Zr2Cu2Ga (P4/mbm, tetragonal)
functional: r2SCAN
enthalpy of formation: -0.3 eV/atom

Y2PtCu3 (Pmm2)
functional: r2SCAN
real part of the dielectric function at 633 nm: -7.5
ε2 at 633 nm: 9.9

Ti2MoC3 (Pnma, orthorhombic)
functional: r2SCAN
DOS at EF: 0.28 per eV per atom

Ag3Ni3TeO8 (C2/m)
functional: r2SCAN+U
K0: 114 GPa